First-principles data

* O interstitial (O_i) near the interface, o-Hf<sub>0.5</sub>Zr<sub>0.5</sub>O<sub>2</sub>(100) on a-Al<sub>2</sub>O<sub>3</sub>, 0.6 Å into the orthorhombic Hf0.5Zr0.5O2 from interface 1, bonded to 1 Al + 1 Hf + 1 O + 1 Zr at charge +2, bonded to 1 Al + 1 Hf + 1 Zr at charge -2: r2SCAN (remark: one site in one model; the defect moves or rebonds away from this site; the same calculation in HSE06 missed its lab check) E<sub>t</sub> − E<sub>V</sub> (+2/0, o-Hf<sub>0.5</sub>Zr<sub>0.5</sub>O<sub>2</sub>) 0.51 eV, E<sub>t</sub> − E<sub>V</sub> (0/-2, o-Hf<sub>0.5</sub>Zr<sub>0.5</sub>O<sub>2</sub>) 1.59 eV
* O vacancy with 2 N in place of 2 O beside it near the interface of orthorhombic Hf0.5Zr0.5O2(100) on amorphous SiO2, in orthorhombic Hf<sub>0.5</sub>Zr<sub>0.5</sub>O<sub>2</sub>, 0.3 Å from interface 1: HISS (remark: one site in one model; the defect moves or rebonds away from this site; includes a wider rearrangement of the stack; the same calculation in HSE06 missed its lab check) E<sub>t</sub> − E<sub>V</sub> (+5/+3, o-Hf<sub>0.5</sub>Zr<sub>0.5</sub>O<sub>2</sub>) 2.18 eV, E<sub>t</sub> − E<sub>V</sub> (+3/0, o-Hf<sub>0.5</sub>Zr<sub>0.5</sub>O<sub>2</sub>) 2.39 eV, E<sub>t</sub> − E<sub>V</sub> (0/-2, o-Hf<sub>0.5</sub>Zr<sub>0.5</sub>O<sub>2</sub>) 6.11 eV